First-principles data

Compound  Space group  Case  Functional  Remark  Result
silicon  Fd-3m  (211) surface, 18.9 Å slab, relaxed in the 1×1 cell, a cut that shares one atomic plane's atoms between the two sides, for the Si atom 1.16 Å below the outermost atom  r2SCAN  may depend on the slab's thickness; the slab may have begun to change phase, so it may depend on the thickness  out-of-plane displacement Δz from the bulk site (positive outward) -0.42 Å; lateral displacement relative to the bulk-terminated position 0.68 Å; Bader effective charge Q -0.14 e; closest Si–Si separation 2.36 Å
Zn/Si co-substituted wurtzite Al0.67Sc0.33N with cation-site fractions of 8.33% Zn and 8.33% Si  -  0 GPa, Al24Sc16Si4Zn4N48 quasirandom supercell, single configuration  LDA  -  static dielectric constant perpendicular to c at fixed strain 10.25; low-frequency dielectric constant for E ∥ c, clamped cell 14.90
α-alumina  R-3c  cadmium substitutional on aluminum, direction-averaged, q = -1, n_def = 1e20 cm⁻³, carrier-phonon scattering not included  PBEsol (partly with r2SCAN force constants) + T-matrix and Boltzmann transport  the same calculation in r2SCAN missed its lab check on dopants that give free carriers; the defect's scattering is probably a little low; may not be converged in the phonon mesh  phonon heat conductivity at a temperature of 200 K 41.4 W/m·K; phonon heat conductivity at a temperature of 400 K 19.6 W/m·K; phonon heat conductivity at a temperature of 600 K 13.5 W/m·K
aqueous conversion of [Ge(C6H4O2)2(H2O)2] (octahedral, singlet, ligand bound by 4 phenolic O) to [Ge(C6H4O2)(C6H5O2)(OH)(H2O)2] (octahedral, singlet, ligand bound by 3 phenolic O, protonated at phenolic O)  -  balanced by liquid water; ligand, in any protonation state: catecholate  ωB97M-V/SMD//B3LYP-D4 with 12 explicit outer waters and a learned potential's vibrations  not checked against measurements; unsure by about 10 kJ/mol  Gibbs energy change under standard-state conditions at 25 °C 43.0 kJ mol⁻¹
adsorbate-free Ru(0001) surface  -  ordered monolayer of the amine C6H7N (R-NH2 → RNH2*, R = phenyl), molecules packed at 3.17 per nm², 1 to a cell  rev-vdW-DF2  not checked against measurements  grafting energy per molecule from the vapour onto the ungrafted surface (favourable when negative) -1.35 eV; reaction energy per unit area relative to the uncoated surface and gas-phase molecules (negative = favorable) -4.3 eV/nm²; surface work function prior to functionalisation 5.35 eV
α-quartz silica  -  boron substitutional on silicon complexed with an oxygen vacancy, ground-state configuration in each charge state  HSE06  the pair may not be bound; not checked against measurements  (0/-1) defect level above the top of the valence band 5.34 eV; pressure coefficient of the energy separation from the VBM up to the (0/-1) level -108 meV/GPa; d[EC − ε(0/-1)]/dP 213 meV/GPa
gaseous TeCl(OiPr)  -  name: chloro(isopropoxo)tellurium  r2SCAN-D4//ωB97X-D3(BJ)  not checked against measurements  vertical ionization energy 8.13 eV; vertical electron affinity (VEA) 0.50 eV; AEA 2.07 eV; anion vertical detachment energy 3.08 eV
hydroxylated monoclinic HfO2(-111) with 2.3×10¹⁴ cm⁻² terminal and 2.3×10¹⁴ cm⁻² bridging OH groups  -  reaction (O)2HfCl2* + H2O → (O)2HfCl(OH)* + HCl (co-reactant's ligand exchange; following O-H* + HfCl4 → O-HfCl3* + HCl and then O-H* + O-HfCl3* → (O)2HfCl2* + HCl; the grafted Hf is bonded to two O of the surface), 1.31 nm² supercell  r2SCAN+rVV10  not checked against measurements; the reference surface relaxed to a lower form  adsorption energy before reaction (negative if bound) -1.60 eV; energy change on going from the separated reactants to the separated products 0.44 eV; energy of reaction from isolated reactants to isolated products, at the best site identified 0.35 eV; energy of reaction from isolated reactants to adsorbed products, before any product desorbs 0.33 eV; desorption energy of the volatile product 0.12 eV